According to r²SCAN, trigonal VTiCP in P-3m1 has a magnitude of e²qQ/h at the V site of 0.535 MHz, a highest NQR transition frequency for V of 0.115 MHz, a P-site Vzz of -3.66 ×10²¹ V/m² and a (Vxx − Vyy)/Vzz at the P site of 0.00.

At the r²SCAN level, orthorhombic Pd2HoGe in Pnma shows a magnitude of e²qQ/h at the Ge site of 25.1 MHz and a highest NQR transition frequency for Ge of 4.04 MHz.

At the r²SCAN level, α-NiK3O2 shows a magnitude of e²qQ/h at the O site of 2.56 MHz and a highest NQR transition frequency for O of 0.759 MHz.

At the r²SCAN level, monoclinic NbGaCaO5 in C2/c shows a magnitude of e²qQ/h at the Ga site of 13.3 MHz, a highest NQR transition frequency for Ga of 6.79 MHz, a Nb-site Vzz of 5.80 ×10²¹ V/m², a (Vxx − Vyy)/Vzz at the Nb site of 0.54, a magnitude of e²qQ/h at the Nb site of 44.8 MHz and a highest NQR transition frequency for Nb of 7.29 MHz.